Simulation summary

Calculations on cubic TiMnCoGa in F-43m (-1.6% (001) biaxial strain) with PBEsol+SOC yield a net magnetic moment of 0.2 μB per atom.
Calculations on tetragonal FeCu2Ga3 in P4/mmm with GGA-PBEsol yield a bulk modulus of 142 GPa.
Calculations on rhombohedral InGa4PAs4 in R3m (P = 6 GPa) with GGA-PBEsol yield a mean electron effective mass of 0.08 electron masses.
Calculations on monoclinic In5GaNAs5 in Cm with PET-OMat-S (machine-learned potential) yield a shear modulus (Hill average) of 26.57 GPa, a Young's modulus (Hill average) of 68.36 GPa, a Poisson's ratio (Hill average) of 0.286, a Vickers hardness (empirical estimate) of 4.012 GPa, a longitudinal speed of sound in a polycrystal of 4.022 km/s and a transverse speed of sound in a polycrystal of 2.200 km/s.
Calculations on C25H23NO in C2 with PBEsol+D3 (remark: doubtful) yield a mean electron effective mass of 1.93 electron masses.
With r²SCAN, we obtain for trigonal Zr2RhCu3Al2 in P3m1 a volume of 16 Å³ per atom.
Calculations on Nb4W2CoNi in R-3m (-1% biaxial strain in the (0001) plane) with r²SCAN yield a net magnetic moment of 0.3 μB per atom.
Calculations on Ga2Al4AsSb5 in Pmm2 with MACE-MPA-0 (machine-learned potential) yield a formation energy of -0.2 eV per atom.